Calculated properties

| Crystal | Symmetry | Theory | Result |
|---|---|---|---|
| RaSrS2 | R-3m | r2SCAN+rVV10 shifted to the HSE06 gap | refractive index at long wavelengths 2.09; electronic permittivity 4.36; refractive index at 589 nm 2.17; birefringence at long wavelengths 0.009; birefringence at 589 nm 0.014; Abbe number 17 |
| C6H16Cl6HfN2S2 | P21/c | r2SCAN+rVV10 shifted to the HSE06 gap | refractive index at long wavelengths 1.76; electronic permittivity 3.08; refractive index at 589 nm 1.79; birefringence at long wavelengths 0.160; birefringence at 589 nm 0.178; Abbe number 30 |
| CsPbBiCl6 | P312 | r2SCAN+rVV10 shifted to the HSE06 gap | refractive index at long wavelengths 1.83; electronic permittivity 3.36; refractive index at 589 nm 1.89; birefringence at long wavelengths 0.018; birefringence at 589 nm 0.021; Abbe number 22 |
| Ba2SrO3 | Immm, no. 71 | r2SCAN shifted to the HSE06 gap | refractive index at long wavelengths 1.90; electronic permittivity 3.60; refractive index at 589 nm 1.94; birefringence at long wavelengths 0.009; birefringence at 589 nm 0.010; Abbe number 29 |
| sodium tetrahydroaluminate | Cmcm, no. 63 | r2SCAN shifted to the HSE06 gap | refractive index at long wavelengths 1.62; electronic permittivity 2.61; refractive index at 589 nm 1.65; birefringence at long wavelengths 0.032; birefringence at 589 nm 0.035; Abbe number 28 |
| C6H6Br2O3 | C2/c, no. 15 | r2SCAN+rVV10 shifted to the HSE06 gap | refractive index at long wavelengths 1.78; electronic permittivity 3.19; refractive index at 589 nm 1.83; birefringence at long wavelengths 0.185; birefringence at 589 nm 0.206; Abbe number 23 |
| GeSi2As3 | C2/m | r2SCAN+rVV10 shifted to the HSE06 gap | refractive index at long wavelengths 3.27; electronic permittivity 10.7; refractive index at 589 nm 3.86; birefringence at long wavelengths 0.157; birefringence at 589 nm 0.109; onset of direct absorption at 1 per μm 1.91 eV |
| BaSn(PO4)2 | C2/m, no. 12 | r2SCAN shifted to the HSE06 gap | refractive index at long wavelengths 1.65; electronic permittivity 2.72; refractive index at 589 nm 1.66; birefringence at long wavelengths 0.041; birefringence at 589 nm 0.043; Abbe number 68 |
| TlPd2Se3 | P-3m1, no. 164 | r2SCAN shifted to the HSE06 gap | refractive index at long wavelengths 4.59; electronic permittivity 21.1; refractive index at 589 nm 3.92; birefringence at long wavelengths 0.024; birefringence at 589 nm 0.826; onset of direct absorption at 1 per μm 0.67 eV |
| Y3ScS6 | Pnnm, no. 58 | r2SCAN shifted to the HSE06 gap | refractive index at long wavelengths 2.65; electronic permittivity 7.05; refractive index at 589 nm 2.88; birefringence at long wavelengths 0.056; birefringence at 589 nm 0.052; onset of direct absorption at 1 per μm 1.95 eV |
| CaIn2SnBr6 | R3 | r2SCAN+rVV10 shifted to the HSE06 gap | refractive index at long wavelengths 2.11; electronic permittivity 4.46; refractive index at 589 nm 2.22; birefringence at long wavelengths 0.050; birefringence at 589 nm 0.055; Abbe number 13 |
| Sr2Cu2TeSF2 | P4mm, no. 99 | r2SCAN shifted to the HSE06 gap | refractive index at long wavelengths 2.36; electronic permittivity 5.58; refractive index at 589 nm 2.53; birefringence at long wavelengths 0.118; birefringence at 589 nm 0.191; onset of direct absorption at 1 per μm 2.38 eV |